## BaGe$_{4}$O$_{9}$ (space group P321, no. 150), (11$\bar{2}$0)-plane biaxial strain: -0.8%
rigid-ion Morse (force field) results
strain energy per atom: 0.801 meV/atom
avg. in-plane stress (+ = tension): -1.119 GPa

## LaAgW2O8 (space group I-4), +1.5% uniaxial strain along [110], other dimensions held
r2SCAN meta-GGA results
strain energy per atom: 0.987 meV/atom
stress along the uniaxial loading direction (positive for tension): 1.916 GPa

## wurtzite GeC (space group P63mc), -2.25% biaxial strain in the (0001) plane
DFT-LDA results
strain energy per atom: 20.50 meV/atom
avg. in-plane stress (+ = tension): -12.85 GPa

## C$_{12}$H$_{10}$Cl$_{2}$HgN$_{2}$O$_{4}$ (space group P$\bar{1}$, no. 2), (001)-plane biaxial strain: -4.5%
rVV10 results
strain energy per atom: 4.094 meV/atom
avg. in-plane stress (+ = tension): -1.403 GPa

## Ti$_{3}$TaCo$_{4}$Al$_{4}$ (space group Pmm2, no. 25), +1% biaxial strain in (001), no Poisson relaxation
PET-OMat-S (machine-learned potential) results
strain energy per atom: 2.584 meV/atom
avg. in-plane stress (+ = tension): 2.930 GPa

## W$_{3}$Mo$_{4}$ (space group Fmm2, no. 42), +1.6% strain along [001], no Poisson relaxation
EAM (force field) results
strain energy per atom: 5.775 meV/atom
stress along the uniaxial loading direction (positive for tension): 7.223 GPa

## Ta$_{3}$WTi$_{2}$C$_{6}$ (space group P$\bar{3}$m1, no. 164), ε_[11$\bar{2}$0] = -1%, uniaxial
MACE-MPA-0 (machine-learned potential) results
strain energy per atom: 1.533 meV/atom
stress along the uniaxial loading direction (positive for tension): -4.588 GPa

## orthorhombic SiS2 (space group Ibam), -1% uniaxial strain along [001]
MACE-MPA-0+D3(BJ) (machine-learned potential) results
strain energy per atom: 0.915 meV/atom
stress along the uniaxial loading direction (positive for tension): -1.220 GPa

## BeO (space group P42/mnm), +2% biaxial strain in the (100) plane
PET-MAD-S 1.6+D3(BJ) (machine-learned potential) results
strain energy per atom: 7.426 meV/atom
avg. in-plane stress (+ = tension): 8.386 GPa

## NbV$_{4}$Rh (space group F$\bar{4}$3m, no. 216), ε_[001] = +3%, uniaxial
PET-MAD-S 1.6 (machine-learned potential) results
strain energy per atom: 3.960 meV/atom
stress along the uniaxial loading direction (positive for tension): 3.224 GPa

## PbSnTe2 (space group P4/mmm), -2.25% biaxial strain in the (001) plane
PET-MAD-S 1.6 (machine-learned potential) results
strain energy per atom: 12.38 meV/atom
avg. in-plane stress (+ = tension): -2.796 GPa

## PdHF6 (space group C2/m), -1.5% biaxial strain in the (001) plane
rev-vdW-DF2 results
strain energy per atom: 1.833 meV/atom
avg. in-plane stress (+ = tension): -0.679 GPa

## perovskite KZnF3 (space group Pm-3m), -1.2% biaxial strain in the (110) plane
PET-OMat-S (machine-learned potential) results
strain energy per atom: 1.543 meV/atom
avg. in-plane stress (+ = tension): -1.492 GPa

## CrRu2Rh6 (space group C2/m), +2.4% biaxial strain in the (001) plane, other dimensions held
SevenNet-0 (machine-learned potential) results
strain energy per atom: 25.10 meV/atom
avg. in-plane stress (+ = tension): 11.17 GPa

## LaMn$_{2}$GeSi (space group I4mm, no. 107), (001)-plane biaxial strain: +0.5%
DFT (PBEsol) results
strain energy per atom: 0.429 meV/atom
avg. in-plane stress (+ = tension): 0.946 GPa

## rock-salt YN (space group Fm$\bar{3}$m, no. 225), +1.6% biaxial strain in (110), no Poisson relaxation
SOGGA results
strain energy per atom: 9.149 meV/atom
avg. in-plane stress (+ = tension): 6.402 GPa

## CdSn5Te6 (space group C2/m), +3% biaxial strain in the (001) plane, other dimensions held
DFT (PBEsol) results
strain energy per atom: 16.53 meV/atom
avg. in-plane stress (+ = tension): 2.770 GPa

## hexagonal close-packed Ti, under +2.25% shear between [0001] and [11$\bar{2}$0]
GFN1-xTB (tight binding) results
strain energy per atom: 1.311 meV/atom
shear stress σ$_{s}$: 1.037 GPa

## KAgCl$_{3}$ (space group R$\bar{3}$c, no. 167), (0001)-plane biaxial strain: -1.6%
PET-OMat-S (machine-learned potential) results
strain energy per atom: 1.931 meV/atom
avg. in-plane stress (+ = tension): -0.732 GPa

## RhAuCu$_{4}$ (space group Pmmm, no. 47), (001)-plane biaxial strain: -3%
r2SCAN meta-GGA results
remark: doubtful
strain energy per atom: 11.29 meV/atom

## PdSn$_{4}$ (space group Ccce, no. 68), ε_[100] = +2%, uniaxial
vdW-DF-C09 results
strain energy per atom: 2.788 meV/atom
stress along the uniaxial loading direction (positive for tension): 1.361 GPa

## Ca$_{3}$ZnO (space group Pm$\bar{3}$m, no. 221), (110)-plane biaxial strain: -1%
MACE-MPA-0 (machine-learned potential) results
strain energy per atom: 1.416 meV/atom
avg. in-plane stress (+ = tension): -0.997 GPa

## tetragonal InTe (space group I4/mcm), -2.4% biaxial strain in the (100) plane
BEEF-vdW results
strain energy per atom: 5.288 meV/atom
avg. in-plane stress (+ = tension): -1.027 GPa

## D022 NbAl$_{3}$, (110)-plane biaxial strain: -2%
PET-OMAD-S (machine-learned potential) results
strain energy per atom: 11.96 meV/atom
avg. in-plane stress (+ = tension): -6.488 GPa

## CaPdPO6 (space group P312), -2.4% biaxial strain in the (0001) plane
TM results
strain energy per atom: 14.61 meV/atom
avg. in-plane stress (+ = tension): -8.346 GPa

## Zr5Ru4In (space group P4/mmm), +2.4% uniaxial strain along [100]
PET-OMAD-S (machine-learned potential) results
strain energy per atom: 6.316 meV/atom
stress along the uniaxial loading direction (positive for tension): 4.670 GPa

## PdPt$_{2}$Sb$_{2}$ (space group R$\bar{3}$m, no. 166), +2% strain along [11$\bar{2}$0], no Poisson relaxation
SevenNet-0 (machine-learned potential) results
strain energy per atom: 3.188 meV/atom
stress along the uniaxial loading direction (positive for tension): 2.455 GPa

## Ta$_{2}$MnCuPt$_{12}$ (space group I4/mmm, no. 139), (001)-plane biaxial strain: -1%
PET-OMat-S (machine-learned potential) results
strain energy per atom: 2.676 meV/atom
avg. in-plane stress (+ = tension): -2.816 GPa

## RbKH2S2O6 (space group P1), -1.5% uniaxial strain along [001]
DFT (PBEsol) results
strain energy per atom: 0.410 meV/atom
stress along the uniaxial loading direction (positive for tension): -0.415 GPa

## Y$_{4}$Au$_{3}$Zn (space group P4/mmm, no. 123), (001)-plane biaxial strain: -3%
HSE06 hybrid DFT results
remark: doubtful
strain energy per atom: 19.35 meV/atom

## beta-Li3PO4 (space group Pmn21), -1% uniaxial strain along [100]
DFT-LDA results
strain energy per atom: 0.298 meV/atom
stress along the uniaxial loading direction (positive for tension): -1.060 GPa

## ordered Zr$_{0.75}$Hf$_{0.25}$O$_{2}$ (space group Pmm2, no. 25), under +1.5% shear between [100] and [010]
PET-OMat-S+D3(BJ) (machine-learned potential) results
strain energy per atom: 1.322 meV/atom
shear stress σ$_{s}$: 2.497 GPa